Within LDA, the LiNbO3-type SnZnO3(11-20) surface (R3c) (10.7 Å film) (remark: doubtful: it includes the strain energy of another functional's geometry) is found to have a surface energy of 1.79 J/m2.